Computed values

| Compound | Space group | Case | Method | Remark | Formation energy [eV] |
|---|---|---|---|---|---|
| LaRhPdSbAs | P4/nmm, No. 129 | neutral C at an interstitial site (C_i), supercell size: 30 atoms, reference: pure elements | rev-vdW-DF2 | doubtful: it includes the strain energy of another functional's geometry | 3.15 |